Crystal	Symmetry	System	Functional	Remark	Result	observed
CdI2	-	S on the I site in a sheet, under +1% of biaxial strain in its plane, 7.14% S	GGA-PBEsol	-	ionization energy 6.3 eV	-
monoclinic SSeSn	Pm	freestanding sheet, 2 layers	LDA	doubtful	ionization energy 6.1 eV	-
hexagonal AsBi3Zr5	P63/mcm	neutral Zr vacancy (8-fold site), 36-atom cell, from the pure elements	GGA-PBE	-	E_form 0.7 eV	-
BaMgGe	-	(100) film, about 12 Å thick	r²SCAN	doubtful	DOS near EF (about ±0.2 eV) 0.183 states/eV per atom	-
W2Co2BP	Pmn21	-	GGA-PBEsol	-	unit cell dimension a 3.394 angstrom; unit-cell parameter b 5.826 angstrom; c lattice constant 6.655 angstrom; ρ_calc 13.31 g/cc; average nearest-neighbor distance ⟨dNN⟩ 2.227 angstrom; avg. distance from P to its 9 NNs 2.382 angstrom	-
HfSnS2Se2	Pm	-	PBE+D3(BJ)	-	unit cell dimension a 5.985 angstrom; unit-cell parameter b 3.667 angstrom; c lattice constant 6.542 angstrom; ρ_calc 6.007 g/cc; average nearest-neighbor distance ⟨dNN⟩ 2.579 angstrom; β angle of the conventional unit cell 90.87 degrees	-
monoclinic NbSi6W2	C2/m	(001) surface plane, 13.5 Å film	GGA-PBE	-	WF 4.2 eV	-
C	-	Li at a substitutional site in a sheet, 1.39% Li	HSE06	doubtful: the k-mesh, or the interpolation on it, may be too coarse	ionization energy 4.2 eV	-
rhombohedral ordered Al0.75Ga0.25Sb0.25As0.75	R3m	-	GGA-PBEsol	-	bulk elastic modulus 66 GPa	-
tetragonal BaGaLaO4	I4mm	-	PBE0@PBE	-	theoretical lowest direct bandgap 5.819 eV	-
rhombohedral Sb2Se2Te	R-3m	-	PBE+D3(BJ)	-	unit cell dimension a 4.109 angstrom; c lattice constant 28.57 angstrom	a = 4.115 Å (tetradymite type)
trigonal AlBaCdSi2	P3m1	-	GGA-PBE	-	DOS near EF (about ±0.4 eV) 0.441 states/eV per atom	-